First-principles data

When Ag on Hf's site in HfZrO4 (Pc) (polar orthorhombic phase, Hf and Zr in alternate (001) planes, charge 0, spin 1/2, about C1 symmetry, nucleus: Ag with 5 O at 1.99 to 2.53 Å, part of the defect, 2.53 Å from the atom with the most spin) is calculated with r²SCAN on HSE06 geometries (remark: transition-metal guests' couplings missed their lab check; the orbital term is left out, and may be large), the a_iso(¹⁰⁷Ag) is 11.9 MHz and the ¹⁰⁷Ag dipolar hyperfine coupling T (A∥ = a_iso + 2T) is -4.53 MHz.